Simulation summary

rev-vdW-DF2 gives the CNH/TiSi(210) adsorption system (Si-terminated surface, crystal axes chosen so that b < c < a) a d_min(C–Ti), adsorbate C to surface Ti of 1.98 Å, a d_min(C–Si), adsorbate C to surface Si of 2.10 Å, a d_min(N–Ti), adsorbate N to surface Ti of 2.21 Å, a length of the C–N bond in the adsorbed state of 1.36 Å and a length of the N–H bond in the adsorbed state of 1.03 Å.

r²SCAN predicts that Brᵢ diffusion in germanium (path: the lowest for long-range travel, charge +1) (remark: this method missed its lab check) has a migration volume (positive if pressure raises the barrier) of 4.7 Å^3, a strain derivative of the migration barrier for biaxial strain in the (001) plane (tensile positive), minimum over orientations of -59 meV/%, a strain derivative of the migration barrier for biaxial strain in the (001) plane (tensile positive), maximum over orientations of 34 meV/%, a lower limit over orientations of the slope of hopping barrier versus tensile strain, uniaxial loading along [110] of -60 meV/% and an upper limit over orientations of the slope of hopping barrier versus tensile strain, uniaxial loading along [110] of 52 meV/%.

RPBE//rev-vdW-DF2 predicts that the loss of one H atom from adsorbed CH₂C(CH₂)O to the Ir(111) surface, leaving CH₂C(CH)O* and H* (remark: not checked against measurements) has an energy change of the surface reaction, each species adsorbed on its own of 0.37 eV.

B2GP-PLYP-D3(BJ)//ωB97X-D3(BJ) gives F⁺ fragment ion production via e⁻ + RhOF₂ → RhOF + F⁺ + 2e⁻ in the gas phase (remark: not checked against measurements) a thermochemical threshold at 0 K of 20.87 eV.

HSE gives V_Ge near the fully strained Si₀.₅Ge₀.₅/Si(001) heterointerface (7.8 Å from interface 1 on the Si₀.₅Ge₀.₅ side, at a site with 2 Ge and 2 Si nearest neighbours) (remark: one site in one model; shallow levels aren't counted; a nearby site is lower; a lower state of another sort isn't counted) a thermodynamically stable charge state for EF at the Si₀.₅Ge₀.₅ valence band maximum of 0.00 e and a stable charge state at the CBM of Si₀.₅Ge₀.₅ of -2 e.

LAK on r²SCAN geometries predicts that a Ga atom (neighbours O at 1.79, 1.84, 1.89 and 1.92 Å; nearest metal Ga at 3.01 Å; 4.45 Å from the defect) at an O vacancy holding one H (charge 0; as H on metal; the missing O was bonded to 3 Ga; nearest metals Ga at 1.7 Å, Ga at 1.8 Å, Ga at 2.4 Å, Ga at 3.4 Å and Ga at 3.7 Å) in amorphous Ga-Zn oxide (Ga:Zn = 5:1) (remark: not checked against measurements; a learned potential made the glass; the isotropic part lacks core polarization; this form is never the stable one in HSE06) has an isotropic average Tr(A)/3 of the ⁶⁹Ga hyperfine tensor of 16.7 MHz, a ⁶⁹Ga hyperfine tensor eigenvalue closest to zero of 14.7 MHz, an intermediate-magnitude principal component of the gallium-69 hyperfine interaction of 15.2 MHz and a largest-magnitude ⁶⁹Ga A-tensor principal component of 20.3 MHz.

scalar-relativistic r²SCAN gives a pair of neutral Cd and Au atoms in vacuum (lowest state identified, negative values mean the gold end is negative) a dipole at 1.5 Å internuclear separation of -0.26 D, a dipole at 1.6 Å internuclear separation of -0.39 D, a dipole at 1.8 Å internuclear separation of -0.60 D, a dipole at 2 Å internuclear separation of -0.83 D, a dipole at 2.2 Å internuclear separation of -1.12 D and a dipole at 2.4 Å internuclear separation of -1.45 D.

GGA-PBEsol gives a rutile cell of 8 TiO₂ formula units in which 1 Al and 1 Ta occupy Ti sites (pseudomorphic (110) film on SnO₂, lowest-energy arrangement identified, space group P1, parent rutile axes, a ≤ b) (remark: not checked against measurements; functionals give different space groups; for one orientation of the dopants; undoped rutile TiO2 comes out much too soft; includes local shifts around the defects) a mean polar off-centring of titanium along the a axis of 0.068 Å, a mean Ti polar displacement along the b axis of 0.077 Å and a polar displacement parallel to c averaged over titanium sites of 0.277 Å.